Computed values

- bare Si(111), with adatoms and rest atoms (2×2), surface Si atom (bonded to 3 Si, and to C of the adsorbate; 1.3 Å below the adsorbate-free surface's top heavy atom) beside reacted CO (inserted into a surface Si-Si bond), adsorption density 0.65 nm⁻²: r2SCAN ΔSCF on r2SCAN+rVV10 geometries (remark: the real surface's full reconstruction is left out; other products may be lower) binding energy E<sub>b</sub> of the silicon 2p3/2 level with respect to the vacuum level of the surface without adsorbates (calibrated to one measured line) 104.20 eV, ΔBE(Si 2p3/2) vs. the substrate peak 0.13 eV, Si 2p3/2 initial-state shift vs. the substrate line 0.11 eV, final-state contribution to the Si 2p3/2 core-level shift relative to the substrate peak 0.02 eV